DFT results

Compound & Symmetry & Method & Volume [Å³ per atom] \\
\hline
intermetallic TaTiCo6 & P4/mmm, No. 123 & DFT (LDA) & 11.0 \\